Simulation summary

| Formula | Symmetry | System | Method | Remark | Electronic part of the relative permittivity (εel) | observed |
|---|---|---|---|---|---|---|
| inverse spinel CoGa₂O₄ | Imma | structure relaxed with r2SCAN+D3 | HSE06 hybrid DFT | on the structure from r²SCAN+D3 | 3.89 | - |
| Bi₂MoO₆ (bismuth molybdenum oxide) | P2₁/c | r2SCAN-D4 optimized structure | r2SCAN meta-GGA | - | 5.11 | - |
| ZrSe₃ (zirconium selenide) | P2₁/m | - | RPBE | - | 7.39 | - |
| α-KNO₃ | - | - | RPBE | - | 1.93 | - |
| celestine (O₄SSr) | Pnma | - | DFT-LDA | - | 2.93 | - |
| nantokite (ClCu) | - | at the r2SCAN+rVV10 geometry | r2SCAN meta-GGA | - | 4.53 | electronic permittivity 3.57 (zincblende) |
| barite-type O₄PbS | - | - | r2SCAN meta-GGA | - | 3.51 | - |
| scheelite-type IKO₄ | - | - | RPBE | - | 2.38 | - |